{"formula": "gas-phase reaction CH3CH(CH3)NCHCHNC(CH2)CH3 → CH3CHNCHCHNC(CH2)CH3 + CH3", "xc": "a collision-limit estimate on PBE0-D3(BJ) with Lindemann falloff", "remark": "not checked against measurements", "log10 of the upper limit to the rate constant in s⁻¹ at 300 °C in 100 Pa of N2": -5.9}